Calculated properties

When Bi2Te3 (R-3m) is measured, the smallest direct gap is 0.18 eV. DFT-HSE06 gives rhombohedral Bi2Te3 a calculated least direct gap of 0.87 eV. DFT-r2SCAN gives the (113) surface plane of TiW7 (P4/mmm) a work function of 4.42 eV. DD-RSH-CAM with spin-orbit coupling gives LiAsN2 (Pna2_1) a calculated band gap of 5.86 eV. DFT-r2SCAN predicts that Ca2Au3Sb (Pmm2) has a net magnetic moment of 0.00 μB per atom. r²SCAN+U predicts that MgNi7Ge12O32 (Cm) (remark: the magnetic order is undecided) has a net magnetic moment of 0.04 μB per atom. DFT-r2SCAN predicts that CrHf14ZrO32 (P1) has a bulk modulus of 205 GPa. DFT-r2SCAN gives the (112) surface of MoB (I41/amd) a surface energy of 2.72 J/m². DFT-r2SCAN predicts that ZrMoGe (Pnma) has a formation energy of -0.65 eV per atom.